DFT results

At the HSE06 on r2SCAN+rVV10 geometries level, a free-standing (001) film of 6 cation layers cut from tetragonal (P42/nmc) HfO2 (indexed on a 3.6 × 3.6 × 5.2 Å cell, 1×2 cell, bare) (remark: not checked against measurements; it may have no barrier to the lower form; only metastable; the k-mesh can miss a band edge) shows an ionisation energy I (mean of top and bottom faces) of 8.42 eV, an electron affinity referenced to the mean vacuum level of the two surfaces of 3.06 eV and a computed bandgap (counting any surface states) of 5.36 eV.
According to one-shot HSE06 on r2SCAN+rVV10 orbitals and geometries, a polar o-phase (Pca21) ZrO₂ (011) film with 8 layers of metal ions and vacuum on both sides (bulk P along [001], H₂O surface density of 1 per 38 Å² on each of the two faces) (remark: not checked against measurements; it may have no barrier to the lower form; sensitive to the arrangement of H; only metastable; the k-mesh can miss a band edge) has an ionization energy (IE) of the surface toward which the polarization points of 6.17 eV, an IP on the negative side of the polarization of 8.09 eV, an EA of the positively polarized surface of 1.70 eV, an electron affinity of the negative polar surface of 3.63 eV and a computed bandgap (counting any surface states) of 4.46 eV.